Calculated properties

## Tl6Fe2O5 (space group Cm, No. 8), same cell size and shape as K6Fe2O5
DFT-HSE06 results
magnetic moment: 0.00 μ_B/atom

## CrMnCu6 (space group P4/mmm, No. 123)
DFT-PBEsol results
remark: not the ground state
magnetic moment: 1.01 μ_B/atom